Simulation summary

| formula | symmetry | case | theory | density of states at the Fermi level [states/eV per atom] | mean Fermi velocity [10⁵ m/s] |
|---|---|---|---|---|---|
| ReTe2 | R3m | under an applied pressure of 1.5 GPa | PBE | 0.886 | 2.246 |